First-principles data

| compound | space group | case | experiment | method | result |
|---|---|---|---|---|---|
| Li3Mn2ZnAs3 | P3m1, trigonal | - | - | r²SCAN+rVV10 | largest atomic moment 4.13 μB; magnetisation 0.00 T; lead of parallel spins over the best other order -166 meV per magnetic atom |
| In2ZrBr6 | Fm-3m | - | - | HSEsol | volume 31 Å³ per atom |
| ThSi2-type barium digermanide | - | compare: structure | - | PBEsol against the same structure | energy in PBEsol above the lower structure in its try's report 2 meV per atom |
| potassium metagallate (KGaO2) | Pna2_1, orthorhombic | - | KGaO2 (Pbca): density 3.78 g/cm³ | r2SCAN | density 3.82 g/cm³; cohesive energy 4.35 eV/atom |
| CaNiGe | Pnma, orthorhombic | - | - | r2SCAN | formation energy -0.6 eV per atom |
| TlFe2Se2 | C2/m, monoclinic | - | - | r2SCAN | formation energy -0.4 eV per atom |
| lanthanum beryllate (La2Be2O5) | C2/c, monoclinic | - | - | PBE | formation energy -2.9 eV per atom |
| calcite-type indium borate | - | - | - | PBE | formation energy -2.0 eV per atom |
| Na2TlSbTe4 | I-42m, tetragonal | - | - | r²SCAN+rVV10 | density 5.61 g/cm³; cohesive energy 2.68 eV/atom |
| Hf3ZnN | Pm-3m, cubic | - | - | PBE | net magnetic moment 0.0 μB per atom |
| Sr2Fe4Cr2O11 | P1 | - | - | r²SCAN+U | volume 13 Å³ per atom |
| LiInSi2O6 | Cc, monoclinic | - | - | r2SCAN | calculated band gap 3.9 eV |